DFT results

BPt5Y2 in Cm, no. 8 was studied in r²SCAN, where its elastic constant C46 equals -9.4 GPa.
La3FeO7 in Cmcm was studied in r2SCAN+U, where its elastic constant C11 equals 240 GPa, its elastic constant C12 equals 106 GPa, its elastic constant C13 equals 97.7 GPa, its elastic constant C22 equals 167 GPa, its elastic constant C23 equals 48.1 GPa and its elastic constant C33 equals 178 GPa.
Within r²SCAN, La5Mg in P4/mmm is found to have an elastic constant C11 of 46.7 GPa, an elastic constant C12 of 1.0 GPa, an elastic constant C13 of 21.8 GPa, an elastic constant C33 of 37.9 GPa, an elastic constant C44 of 29.3 GPa and an elastic constant C66 of 10.5 GPa.
Within r²SCAN, Al2Cu5Mg in P4/mmm, no. 123 is found to have an elastic constant C11 of 236 GPa, an elastic constant C12 of 25.1 GPa, an elastic constant C13 of 109 GPa, an elastic constant C33 of 148 GPa, an elastic constant C44 of 105 GPa and an elastic constant C66 of 20.9 GPa.
Within r²SCAN, CaP4 in P21/c, no. 14 is found to have an elastic constant C11 of 81.7 GPa, an elastic constant C12 of 38.4 GPa, an elastic constant C13 of 40.4 GPa, an elastic constant C22 of 70.7 GPa, an elastic constant C23 of 39.3 GPa and an elastic constant C33 of 97.2 GPa.
Within r²SCAN, SrRhIr2Ga4 in R-3m is found to have an elastic constant C11 of 237 GPa, an elastic constant C12 of 99.4 GPa, an elastic constant C13 of 53.8 GPa, an elastic constant C33 of 131 GPa, an elastic constant C44 of 51.3 GPa and an elastic constant C14 of -24.0 GPa.
Within r²SCAN, V13Mo2 in P-1 is found to have an elastic constant C11 of 253 GPa, an elastic constant C12 of 116 GPa, an elastic constant C13 of 127 GPa, an elastic constant C22 of 254 GPa, an elastic constant C23 of 134 GPa and an elastic constant C33 of 234 GPa.
CuMo2Pd8 in C2/m, no. 12 was studied in r²SCAN, where its elastic constant C11 equals 303 GPa, its elastic constant C12 equals 173 GPa, its elastic constant C13 equals 117 GPa, its elastic constant C22 equals 258 GPa, its elastic constant C23 equals 173 GPa and its elastic constant C33 equals 304 GPa.